r²SCAN gives Ca3ScHf2As6 (C2/m, #12) an interband ε2 (3 eV) of 5.7 and an interband ε2 (5 eV) of 11. r²SCAN gives SrAs2P (C2/m, #12) an interband ε2 (0.5 eV) of 1.1, an interband ε2 (0.75 eV) of 1.0, an interband ε2 (1 eV) of 1.8, an interband ε2 (1.25 eV) of 3.9, an interband ε2 (1.5 eV) of 4.5 and an interband ε2 (2 eV) of 6.7.